DFT results

compound & space group & theory & remark & elongation of the equilibrium morphology & flatness of the Wulff construction & weighted surface energy of the Wulff shape [J/m2] & ΔE$_{f}$ (5 nm particle) [eV per atom] & equilibrium morphology sphericity \\
\hline
orthorhombic TiGaSi & #63 & r²SCAN & with most of the surface rearranged & 1.13 & 1.129 & 1.51 & -0.330 & 0.94 \\